TiNbMo₄ (P3̄m1, no. 164); HSE; bulk modulus K 234 GPa
VN₂S₆ (R3, no. 146), +2.25% (0001) biaxial strain; HSE06+D3(BJ); calculated bandgap 0.00 eV
BaGaN (P4/nmm, no. 129); GGA-PBEsol (remark: doubtful: the cell is unstable against strain in DFT); c11 72.58 GPa; c12 19.19 GPa; c13 35.33 GPa; c33 137.1 GPa; c44 -32.52 GPa
W3MoS3Se5 (P3m1), at 4.5 GPa; GFN1-xTB (tight binding); V/N 17.1 A^3/atom